formula & symmetry & case & theory & remark & result \\
\hline
Pd9AgBi2 & P4/mmm & at 2 GPa & PBEsol & - & V/N 16.0 Å³ per atom \\
Al2Ga2P3As & P3m1 & - & HSE06 & - & calculated VBM–CBM gap 2.12 eV \\
CH$_3$N$_3$O$_2$Se & P$\bar{1}$, No. 2 & under biaxial strain of +0.8% in the (010) plane & r2SCAN+D3(BJ) & - & calculated VBM–CBM gap 3.84 eV \\
BaSrTl4Se4 & P2/m & on the lattice of BaSrTl4S4 & N12 & - & m$_e$* 0.40 m_e \\
ZnSnSSe & P3m1, No. 156 & under biaxial strain of +1% in the (0001) plane & evGW0@r2SCAN & - & calculated VBM–CBM gap 1.59 eV \\
InPt$_2$La$_2$ & P4/mbm, No. 127 & - & SevenNet-0 (machine-learned potential) & - & elastic stiffness c44 20.22 GPa; polycrystalline Poisson's ratio ν (Hill average) 0.428; longitudinal sound velocity v$_l$ (polycrystalline) 3.073 km/s; transverse elastic wave velocity in the polycrystal 1.089 km/s; θ$_D$ from elastic constants 125.8 K \\
Hg$_3$Mg$_3$Se$_5$Te & C2/m, No. 12 & - & MACE-MPA-0 (machine-learned potential) & without LO-TO splitting & maximum zone-center phonon frequency (no LO-TO splitting) 207 cm⁻¹ \\
MoTe$_2$ (molybdenum ditelluride) & - & two-dimensional crystal, biaxial strain ε$_∥$ = +3.2% & LDA & doubtful: the average over energy may be far from the value at the Fermi level itself, and can even change the other way & density of states within about 0.2 eV of the Fermi energy 0.262 states/eV per atom \\
Bi5SbS4Te5 & P3m1 & -1% biaxial strain in the (0001) plane & HSE06+D3 & - & calculated minimum direct energy gap 0.580 eV; strain energy E$_s$ 1.689 meV atom⁻¹; average in-plane normal stress (+ tensile, − compressive) -0.884 GPa \\
Al$_3$Rh$_2$Mo & P4/mmm, No. 123 & - & r2SCAN & - & density of states within about 0.2 eV of the Fermi energy 0.519 states/eV per atom; spin polarization near the Fermi level 26.22 %; maximum local spin moment 0.563 Bohr magnetons \\
FeYC$_2$ & P4/nmm, No. 129 & - & rVV10 & - & bulk modulus B 168 GPa \\
KIrSe2 & P-3m1 & - & SevenNet-0 (machine-learned potential) & - & heat of formation -0.62 eV atom⁻¹ \\
AlNiTa$_6$ & Pm$\bar{3}$, No. 200 & - & r2SCAN & - & bulk modulus B 199 GPa \\
HfPt7 & I4/mmm & - & MACE-MPA-0 (machine-learned potential) & - & lowest optical phonon frequency at Γ (imaginary shown as negative) 72.95 cm⁻¹ \\
PbZrMg$_2$O$_6$ & R3, No. 146 & - & PBEsol & - & V/N 11.8 Å³ per atom \\
Pt$_2$VS$_6$ & P$\bar{3}$m1, No. 164 & P = 8 GPa & r2SCAN+rVV10 & - & V/N 16.2 Å³ per atom \\
Pt$_6$CrZr & P4/mmm, No. 123 & at the lattice parameters of VCrPt$_6$ & PBEsol & - & mean nearest-neighbor separation 2.708 angstrom; average distance from the Zr site to its 12 nearest neighbors 2.756 angstrom \\
Sn$_2$Ga$_4$FeSc$_2$ & I4/mmm, No. 139 & under biaxial strain of +1.5% in the (001) plane & r2SCAN & - & density of states within about 0.2 eV of the Fermi energy 0.245 states/eV per atom; strain energy E$_s$ 4.171 meV atom⁻¹; average in-plane normal stress (+ tensile, − compressive) 2.283 GPa \\
YLaSbAs & R3m, No. 160 & - & HSE06 & - & calculated VBM–CBM gap 0.00 eV \\
InNi$_2$AgSb & P3m1, No. 156 & - & r2SCAN+rVV10 & - & V/N 16.8 Å³ per atom \\
orthorhombic barium indate & - & +1% [010] uniaxial strain & r2SCAN & - & strain energy E$_s$ 0.440 meV atom⁻¹; uniaxial stress (tension positive) 0.999 GPa \\
In$_2$Rh & I4/mcm, No. 140 & - & SCAN+rVV10 & - & heat of formation -0.39 eV atom⁻¹ \\
Ga$_2$In$_5$PSb$_6$ & R3m, No. 160 & under biaxial strain of +1% in the (0001) plane & MACE-MPA-0+D3(BJ) (machine-learned potential) & - & V/N 32.0 Å³ per atom \\
Cu6Si & R-3m & - & LDA & - & V/N 11.1 Å³ per atom \\
ZnRu$_2$Nb & Fm$\bar{3}$m, No. 225 & - & PBEsol & - & bulk modulus B 243 GPa \\
Ni$_2$UB$_2$C & I4/mmm, No. 139 & +1.5% [110] uniaxial strain & PBEsol & - & V/N 10.4 Å³ per atom \\
In$_6$N$_3$PAs$_2$ & P3m1, No. 156 & P3m1-ordered, unlike-pair fraction 33% & PET-MAD-S 1.6 (machine-learned potential) & - & V/N 21.0 Å³ per atom \\
HgBaKSb & F$\bar{4}$3m, No. 216 & - & HSE06 & - & median optical transition energy E$_{med}$ 2.370 eV \\
Bi$_2$Y$_4$Se$_9$ & P$\bar{1}$, No. 2 & - & LDA & doubtful: it includes the strain energy of another functional's geometry & heat of formation -1.40 eV atom⁻¹ \\
C$_8$H$_7$AsO$_2$ & P2$_1$, No. 4 & - & r2SCAN+D3(BJ) & - & calculated VBM–CBM gap 2.70 eV \\
La3NbSb5 & P63/mcm & - & PBEsol & - & ρ$_{calc}$ 7.747 g/cm³; mean nearest-neighbor separation 3.035 angstrom; length of lattice vector a 9.431 angstrom; cell length c 6.224 angstrom; average distance from the Nb site to its 8 nearest neighbors 2.939 angstrom \\
Al8N2P4SbAs & Fmm2 & - & PBEsol & - & V/N 18.4 Å³ per atom \\